DFT results

Crystal; Space group; System; expt.; Method; Average electron effective mass [m_e]
NaCaIrH6; No. 129; +1.6% (001) biaxial strain; -; DFT-LDA; 0.53
PbHfO3; Amm2; on the lattice of PbTiO3; -; WC; 0.29
MgInBr3; Pnma; -; -; r²SCAN+rVV10; 0.54
NaLaRuH6; No. 216; -; -; SCAN+rVV10; 0.75
chalcopyrite copper gallium disulfide; No. 122; uniaxial ε_[110] = -3%, ε⊥ = 0; unstrained CuGaS2 (I-42d): electron mass 0.13 m_e (phase-shift-difference); PBEsol+D3; 0.13
W4TeS7; R3m; -; -; GLLB-SC; 0.60
MgZn5S4Se2; No. 156; at 1 GPa; -; HSE06 hybrid DFT; 0.19
LiCd2GaS4; No. 82; +3% (001) biaxial strain; -; r2SCAN meta-GGA; 0.23
BaP2O4H4; No. 68; -; -; rev-vdW-DF2; 0.74
wurtzite CdTe; P63mc; -1.6% biaxial strain in the (10-10) plane; unstrained CdTe (zincblende, F-43m): electron mass 0.11 m_e (300 K); DFT (PBEsol); 0.06
hexagonal delafossite YCuO2; -; -4.5% (0001) biaxial strain, out-of-plane dimension fixed; -; r2SCAN meta-GGA; 0.77
SiF4; C2/c; +2% biaxial strain in the (001) plane; -; r²SCAN+D3(BJ); 0.63